Compound, Case, Functional, Remark, ε_vert(+1→0) − E_VBM(a-In₃GaZn₂O₈) [eV], Franck-Condon shift in the final state of the +1 → 0 charge transition [eV], Mass-weighted displacement ΔQ between charge states +1 and 0 [amu^½ Å]
oxygen interstitial close to the amorphous Al₂O₃/amorphous In₃GaZn₂O₈ interface, "distance 2.3 Å into a-Al₂O₃ from interface 1, bonding: 2 O (q = +2), 1 Al + 1 In + 1 Zn (q = -2)", HSE, one site in one model; the defect moves or rebonds away from this site; its depth differs with its charge; this method missed its lab check; includes rebonding, 2.94, 1.87, 16.2